AM05 run on V5RuSi2 (space group P-4m2), Ge substituting for Si, 1 in 8 (remark: doubtful: it includes the strain energy of another functional's geometry) finished: substitution energy = 0.7 eV
SevenNet-l3i5 (machine-learned potential) run on trigonal Bi4InTe7 (space group P-3m1), neutral Te on the Bi site (Te_Bi) (site 1 of 2), 36-atom supercell, referenced to the pure elements (remark: doubtful: it includes the strain energy of another functional's geometry) finished: energy of formation = 0.9 eV
PBEsol run on Ca5MgS6 (space group C2/m), (010) surface, 17.7 Å film finished: surface formation energy = 1.0 J m⁻²
r2SCAN+SOC run on Sr2ZrMnO6 (space group Fm-3m) (remark: not the ground state) finished: total magnetic moment per atom = 0.3 μ_B/atom
HSE06 run on (010) monoclinic Cr2MnAg2S6 surface (space group C2/m), slab thickness = 15.4 Å finished: surface formation energy = 0.6 J m⁻²
SevenNet-l3i5 (machine-learned potential) run on K2NaNbO4 (space group I-4), (100) surface, 11.4 Å film finished: surface formation energy = 0.4 J m⁻²
r2SCAN run on orthorhombic GaNi2Co5 (space group Amm2), Pb-for-Ga substitution (Pb_Ga), 1 out of 4 (remark: doubtful) finished: net μ_spin per cell = 39.05 Bohr magnetons
PBEsol run on monoclinic lutetium tantalate (space group C2/m), N-for-O substitution (N_O) (next to 1 Lu and 2 Ta), 1 out of 24 finished: substitution energy = 5.5 eV
HSE06 run on tetragonal Fe2CuInSe4 (space group I-42m), Zn-for-In substitution (Zn_In), 1 out of 4 (remark: doubtful: the run may have ended in a false, metastable or unconverged electronic or spin state) finished: calculated largest energy gap near the Fermi level = 1.651 eV, calculated E_gap (HOMO-LUMO) = 0.000 eV
r2SCAN run on Ta3Nb2C5 (space group Immm) finished: mean atomic volume = 11 A^3/atom
r2SCAN+rVV10 run on tetragonal CdNa2SiSe4 (space group I-42m) finished: mean atomic volume = 23 A^3/atom
r2SCAN run on tetragonal TiHfN2 (space group I4_1/amd) finished: cell parameter a = 4.400 Å, c lattice constant = 8.785 Å
HSE06 run on tetragonal ZnFeY2C (space group P4/mmm), Cu-for-Fe substitution (Cu_Fe), 1 out of 6 finished: substitution energy = -0.4 eV
SOGGA run on orthorhombic Cu2PdSi (space group Fmmm) finished: electronic DOS in a window of about ±0.4 eV centered on the Fermi energy = 0.315 states/eV per atom
PBEsol run on (110) cubic GaIrRuV surface (space group F-43m), slab thickness = 6.4 Å finished: vacuum work function = 4.8 eV
MACE-MPA-0 (machine-learned potential) run on CuPSe (space group Pnma) finished: Hill-averaged shear modulus G_H = 18.09 GPa, polycrystalline Young's modulus (Hill) = 48.80 GPa, Poisson's ratio (Hill) = 0.348, longitudinal wave velocity of the polycrystalline aggregate = 3.994 km/s, polycrystalline transverse sound velocity = 1.926 km/s, θ_D from elastic constants = 238.7 K
SCAN+rVV10 run on tetragonal PbMoO4 (space group I4_1md) finished: calculated band gap E_g = 1.4 eV
r2SCAN run on trigonal Ta2Hf2CN3 (space group P-3m1), Nb-for-Ta substitution (Nb_Ta), 1 out of 8 finished: cell parameter a = 3.079 Å, c lattice constant = 10.91 Å, mean dopant-site bond length (CN = 6) = 2.249 Å, volume change per atom = 0.094 %
PBEsol run on MnPt4Zn3 (space group Pmmm) finished: electronic DOS in a window of about ±0.4 eV centered on the Fermi energy = 0.290 states/eV per atom, spin polarisation near the Fermi level = -0.32 %, Hill-averaged shear modulus G_H = 76.16 GPa, polycrystalline Young's modulus (Hill) = 202.8 GPa, highest Γ-point phonon frequency of the simulation cell = 229.1 1/cm, max. atomic spin moment m_s = 3.840 Bohr magnetons
LDA run on Rb3KZnP2 (space group R3m) (remark: doubtful: it includes the strain energy of another functional's geometry) finished: mixing enthalpy with respect to R-3m K4ZnP2 and R-3m Rb4ZnP2 = 5.825 meV atom⁻¹
PBEsol run on (11-20) rhombohedral Zn3Mg2Se4Te surface (space group R3m), slab thickness = 8.2 Å finished: calculated band gap E_g = 2.1 eV
HISS run on TaNb2Mo3 (space group Cmm2), (010) surface, 11.4 Å film finished: electronic DOS in a window of about ±0.2 eV centered on the Fermi energy = 0.676 states/eV per atom
PBEsol+DMFT run on η-Cu2Ti4O, H-for-O substitution (H_O), 1 out of 4 finished: maximum dynamically screened moment of a d shell in the paramagnetic state = 0.487 Bohr magnetons, largest instantaneous d-electron local moment = 1.692 Bohr magnetons
vdW-DF3-opt1 run on Hf3Rh2NiGa3 (space group P31m), neutral Ga-on-Hf antisite, 27-atom cell, from the pure elements (remark: doubtful: it includes the strain energy of another functional's geometry) finished: energy of formation = 1.5 eV
BEEF-vdW run on (101) tetragonal Rb2TeBr4I2 surface (space group I4/m), slab thickness = 6.4 Å (remark: doubtful: it includes the strain energy of another functional's geometry) finished: surface formation energy = 0.1 J m⁻²
PET-OMat-S (machine-learned potential) run on monoclinic Zr5HfN5 (space group C2/m) finished: ΔE_f = -1.7 eV/atom
r2SCAN+rVV10 run on (101) tetragonal Bi2Ti surface (space group I4/mcm), slab thickness = 11.2 Å finished: vacuum work function = 4.1 eV
HSE06 run on rhombohedral HfPbSc2O6 (space group R3), Mn-for-Sc substitution (Mn_Sc) (site 2 of 2), 1 out of 8 (remark: doubtful: the run may have ended in a false, metastable or unconverged electronic or spin state) finished: calculated largest energy gap near the Fermi level = 3.078 eV, calculated E_gap (HOMO-LUMO) = 3.078 eV, net μ_spin per cell = 2 Bohr magnetons, max. atomic spin moment m_s = 1.964 Bohr magnetons
r2SCAN run on orthorhombic AlGa4InP6 (space group Pmm2), B-for-Ga substitution (B_Ga) (site 2 of 4), 1 out of 8 finished: cell parameter a = 3.848 Å, b-axis length = 3.851 Å, c lattice constant = 16.43 Å, mean dopant-site bond length (CN = 4) = 2.068 Å, volume change per atom = -4.087 %
MACE-MPA-0 (machine-learned potential) run on cubic BiNiIn (space group F-43m) finished: Hill-averaged shear modulus G_H = 26.23 GPa, polycrystalline Young's modulus (Hill) = 69.55 GPa, stiffness matrix element C11 = 125.5 GPa, stiffness matrix element C12 = 36.94 GPa, stiffness matrix element C44 = 18.21 GPa, Poisson's ratio (Hill) = 0.326
r2SCAN run on tetragonal Zn2CoTi3 (space group P4/mmm), Ni-for-Co substitution (Ni_Co), 1 out of 4 (remark: doubtful: the cells may be in different spin or electronic states, so their differences needn't come from the stated change) finished: substitution energy = -1.4 eV
HSEsol run on tetragonal Ni2RuW (space group P4/mmm) finished: incompressibility = 316 GPa